DFT results

- ScTe$_4$ (P4/mcc, no. 124): r²SCAN+rVV10 magnetic moment per atom 0.0 μB/atom
- NaCl-type lanthanum monotelluride: DFT (r2SCAN) magnetic moment per atom 0.0 μB/atom
- NiV$_5$Si$_2$ (P$\bar{4}$m2, no. 115): DFT-PBEsol magnetic moment per atom 0.0 μB/atom
- InRhMg (P$\bar{6}$2m, no. 189): DFT (r2SCAN) magnetic moment per atom 0.0 μB/atom
- Mn$_5$HgTl$_2$Rb$_2$Te$_8$ (P2$_1$2$_1$2, no. 18): r²SCAN+rVV10 (remark: the magnetic order is undecided) magnetic moment per atom 0.3 μB/atom
- Be$_5$Te$_4$S (C2, no. 5): r²SCAN+rVV10 magnetic moment per atom 0.0 μB/atom
- Cs$_2$Hf$_3$O$_8$ (C2/m, no. 12): hybrid DFT (HSE06) magnetic moment per atom 0.0 μB/atom
- Co$_2$Bi$_2$BaO$_8$ (R$\bar{3}$, no. 148): r²SCAN+U magnetic moment per atom 0.0 μB/atom